Computed values

PBEsol+U gives a ScInCrF₆(1 0 0) slab in C2, #5 (slab thickness = 8.7 Å) a total magnetic moment per atom of 0.44 μB/atom. r²SCAN predicts that a Ti₂CoZn(1 1 0) slab in P4/mmm, #123 (slab thickness = 8.5 Å) has a total magnetic moment per atom of 0.21 μB/atom. r²SCAN predicts that the (110) surface of DyAl in Pm-3m (5.0 Å film) has a total magnetic moment per atom of 2.51 μB/atom. GGA-PBEsol predicts that the (0001) surface of Fe2Ga3 in P-3m1 (19.5 Å film) has a total magnetic moment per atom of 0.75 μB/atom. GGA-PBEsol gives Co₄V₂SiGe₃ in Amm2, #38 (remark: doubtful: the cells may be in different spin or electronic states, so their differences needn't come from the stated change) a total magnetic moment per atom of 0.02 μB/atom. PBEsol+SOC predicts that a Ru₃CoAl₄(1 0 0) slab in I4/mmm, #139 (slab thickness = 6.2 Å) has a total magnetic moment per atom of 0.14 μB/atom. r²SCAN gives MnFe₂PdNi₂ in P4/mmm, #123 a total magnetic moment per atom of 1.95 μB/atom. HISS predicts that Ti₃Au₅ in P4/mmm, #123 has a total magnetic moment per atom of 0.46 μB/atom. r2SCAN+rVV10 predicts that a Ni₄Au₃(1 0 1) slab in I4/mmm, #139 (slab thickness = 8.2 Å) has a total magnetic moment per atom of 0.44 μB/atom. r²SCAN predicts that Fe₅Ni₇ in C2/m, #12 has a total magnetic moment per atom of 1.60 μB/atom. r²SCAN predicts that the (11-20) surface of RbGdO2 in R-3m (7.0 Å film) has a total magnetic moment per atom of 1.75 μB/atom. HSE gives Mg₂CoBr₆ in P-31m, #162 a total magnetic moment per atom of 0.33 μB/atom. HSE predicts that a CrPdAs(0 0 1) slab in Pnma, #62 (slab thickness = 3.8 Å) has a total magnetic moment per atom of 1.35 μB/atom. SOGGA predicts that U3Fe2PtGa3 in P-6 has a total magnetic moment per atom of 0.27 μB/atom. DFT-LDA gives a UAsS(1 0 0) slab in P4/nmm, #129 (slab thickness = 5.7 Å) a total magnetic moment per atom of 0.70 μB/atom. GGA-PBEsol gives a (010) film of MnCr2TaO8 (about 10 Å thick (on the ordered crystal's own axes)) (remark: not the ground state) a total magnetic moment per atom of 0.65 μB/atom. GGA-PBEsol gives a FeCo₃Ni₂(1 0 0) slab in C2/m, #12 (slab thickness = 10.4 Å) a total magnetic moment per atom of 1.50 μB/atom. r²SCAN gives a CrIr(1 0 1) slab in P4/mmm, #123 (slab thickness = 6.4 Å) a total magnetic moment per atom of 1.40 μB/atom. WC predicts that rocksalt plutonium monobismuthide (remark: not the ground state) has a total magnetic moment per atom of 2.54 μB/atom. r²SCAN predicts that the (010) surface of Sr2InReO6 in P21/c (11.5 Å film) (remark: doubtful: two programs disagree under PBEsol) has a total magnetic moment per atom of 0.20 μB/atom. r2SCAN+rVV10 predicts that Hf2ZrV2Se10 in C2/m has a total magnetic moment per atom of 0.16 μB/atom. GGA-PBEsol gives Sc₂TaCo₃ in P4/mmm, #123 a total magnetic moment per atom of 0.23 μB/atom. LDA (VWN) gives TiMnCo₂ in P4/mmm, #123 a total magnetic moment per atom of 1.21 μB/atom. WC predicts that Heusler TmPd₂Sn has a total magnetic moment per atom of 0.35 μB/atom.